Simulation summary

| formula | symmetry | expt. | method | result |
|---|---|---|---|---|
| Ho3Tm2S6 | C2/m, #12 | - | r2SCAN | theoretical density 7.07 g/cc; E_compound − E_competing phases 2 meV atom⁻¹; DOS at the Fermi level 0.34 per eV per atom |
| Ta2Al4C5 | R-3m, #166 | - | r2SCAN | theoretical density 7.15 g/cc; E_compound − E_competing phases 43 meV atom⁻¹; crystal binding energy relative to isolated atoms 6.55 eV atom⁻¹; DOS at the Fermi level 0.13 per eV per atom |
| Y3BC3 | P4/mmm | - | r2SCAN | theoretical density 4.87 g/cc; E_compound − E_competing phases 10 meV atom⁻¹; DOS at the Fermi level 0.16 per eV per atom |
| spinel Sn3N4 | - | density = 7.42 g/cm³ (γ, spinel) | r2SCAN+rVV10 | theoretical density 7.47 g/cc; E_compound − E_competing phases 8 meV atom⁻¹; crystal binding energy relative to isolated atoms 4.24 eV atom⁻¹ |
| Sc3SbSe2 | C2/c | - | PBEsol | theoretical density 5.41 g/cc; E_compound − E_competing phases 37 meV atom⁻¹; DOS at the Fermi level 0.50 per eV per atom |
| CdSc8S4 | I4/m | - | r2SCAN | theoretical density 3.71 g/cc; E_compound − E_competing phases 85 meV atom⁻¹; crystal binding energy relative to isolated atoms 4.76 eV atom⁻¹; DOS at the Fermi level 0.66 per eV per atom |
| BeGeP2 | I-42d | - | r2SCAN | theoretical density 3.40 g/cc; E_compound − E_competing phases -40 meV atom⁻¹; crystal binding energy relative to isolated atoms 3.95 eV atom⁻¹ |
| In2O3 | Pbcn, #60 | In2O3 (Ia-3): cohesive energy = 4.46 eV per atom (heats of formation); In2O3 (bcc, Ia-3): density = 7.18 g/cm³ | r2SCAN | theoretical density 7.47 g/cc; E_compound − E_competing phases 39 meV atom⁻¹; crystal binding energy relative to isolated atoms 4.46 eV atom⁻¹ |
| MgZnTeSe | R3m, #160 | - | r2SCAN | theoretical density 4.45 g/cc; E_compound − E_competing phases 27 meV atom⁻¹; crystal binding energy relative to isolated atoms 2.99 eV atom⁻¹ |
| NaReO4 | I41/a | density = 5.39 g/cm³ | r2SCAN+rVV10 | theoretical density 5.68 g/cc; E_compound − E_competing phases -192 meV atom⁻¹; crystal binding energy relative to isolated atoms 5.42 eV atom⁻¹ |
| LaIn5 | Immm | - | r2SCAN | theoretical density 7.38 g/cc; E_compound − E_competing phases 18 meV atom⁻¹; crystal binding energy relative to isolated atoms 3.04 eV atom⁻¹; DOS at the Fermi level 0.44 per eV per atom |
| Si2Te3 | P-31m | Si2Te3 (P-31c): density = 4.39 g/cm³ | r2SCAN+D4 | theoretical density 5.12 g/cc; E_compound − E_competing phases 108 meV atom⁻¹; DOS at the Fermi level 0.41 per eV per atom |
| Th4Si3S | I4/mmm | - | r2SCAN+rVV10 | theoretical density 8.18 g/cc; E_compound − E_competing phases -4 meV atom⁻¹; crystal binding energy relative to isolated atoms 6.46 eV atom⁻¹; DOS at the Fermi level 0.41 per eV per atom |
| Zr7Ir3 | P63mc, #186 | - | r2SCAN | theoretical density 9.52 g/cc; E_compound − E_competing phases 28 meV atom⁻¹; crystal binding energy relative to isolated atoms 6.78 eV atom⁻¹; DOS at the Fermi level 0.85 per eV per atom |
| O1-CoO2 | P-3m1, #164 | - | r2SCAN+U+rVV10 | theoretical density 5.11 g/cc; E_compound − E_competing phases 201 meV atom⁻¹ |
| AlB2-type YB2 | P6/mmm | density = 5.05 g/cm³ (AlB2 type, calculated from lattice parameters) | r2SCAN | theoretical density 5.04 g/cc; E_compound − E_competing phases -5 meV atom⁻¹; crystal binding energy relative to isolated atoms 6.13 eV atom⁻¹; DOS at the Fermi level 0.28 per eV per atom |
| pyrochlore Lu2Sn2O7 | - | - | r2SCAN | theoretical density 8.47 g/cc; E_compound − E_competing phases -27 meV atom⁻¹; crystal binding energy relative to isolated atoms 5.94 eV atom⁻¹ |
| La5Si3O | I4/mcm | - | r2SCAN | theoretical density 5.62 g/cc; E_compound − E_competing phases 18 meV atom⁻¹; crystal binding energy relative to isolated atoms 5.32 eV atom⁻¹; DOS at the Fermi level 0.68 per eV per atom |
| Cu2AlBSe4 | I-4 | - | r2SCAN+rVV10 | theoretical density 5.26 g/cc; E_compound − E_competing phases 31 meV atom⁻¹; crystal binding energy relative to isolated atoms 4.09 eV atom⁻¹ |
| Cu2Cd3(PO4)4 | P1, #1 | - | r2SCAN+U | theoretical density 4.33 g/cc; E_compound − E_competing phases 94 meV atom⁻¹ |
| ZrIn | P4/mmm | - | r2SCAN | theoretical density 7.80 g/cc; E_compound − E_competing phases -35 meV atom⁻¹; DOS at the Fermi level 0.58 per eV per atom |
| CoBe3 | I4/mmm, #139 | - | r2SCAN | theoretical density 4.29 g/cc; E_compound − E_competing phases -44 meV atom⁻¹; crystal binding energy relative to isolated atoms 4.25 eV atom⁻¹; DOS at the Fermi level 0.09 per eV per atom |
| Y3RuI3 | P21/m, #11 | - | r2SCAN | theoretical density 5.44 g/cc; E_compound − E_competing phases -6 meV atom⁻¹; crystal binding energy relative to isolated atoms 4.35 eV atom⁻¹; DOS at the Fermi level 0.28 per eV per atom |
| La5Pt2 | C2/c, #15 | - | r2SCAN | theoretical density 8.13 g/cc; E_compound − E_competing phases 16 meV atom⁻¹; crystal binding energy relative to isolated atoms 5.22 eV atom⁻¹; DOS at the Fermi level 1.09 per eV per atom |